We ran rev-vdW-DF2 on CH₃N(CH₂)CH₃ on the (110) surface of molybdenum (remark: this method missed its lab check) and found that its ΔE_form with CH₄, NH₃ and H₂ gases as the energy reference is 1.41 eV.
We ran HISS on interstitial O in amorphous InGaZnO4 (cooled at 270 K/ps) (at a site where it rests at charge 0 as a peroxide ion, with O bonded to In at 2.16 Å, In at 2.19 Å, Zn at 2.37 Å, and O bonded to Zn at 1.96 Å, Zn at 2.06 Å, Fermi level at the conduction band minimum, against ½O2) (remark: a learned potential made the glass; not checked against measurements, and a related check on crystals missed; one site in one model) and found that its energy of formation for charge state 0 is 0.72 eV and its energy of formation for charge state -2 is -1.70 eV.
When SiOH on the (101̄5) surface of ruthenium is calculated with rev-vdW-DF2 (remark: this method missed its lab check), the ΔE_form with H₂O, SiH₄ and H₂ gases as the energy reference is -3.31 eV.
When CH₃NC(CH₃)(O)NCH₃ on the (111) surface of iridium is calculated with RPBE//rev-vdW-DF2 (remark: the same calculation in rev-vdW-DF2 missed its lab check), the formation energy relative to CH₄(g), NH₃(g), H₂O(g) and H₂(g) is 6.74 eV.
When Rh(cyclo[CH2CHCHCHCHCH]) adsorbed on Rh(111) is calculated with optB88-vdW//rev-vdW-DF2 (remark: the same calculation in rev-vdW-DF2 missed its lab check), the formation energy E_f with respect to solid rhodium and gaseous CH₄ and H₂ is 5.62 eV.